## LaI2 (space group I4/mmm)
r2SCAN+rVV10 results
size of the I NMR quadrupolar coupling C_Q: 57.8 MHz
highest NQR transition frequency for I: 17.3 MHz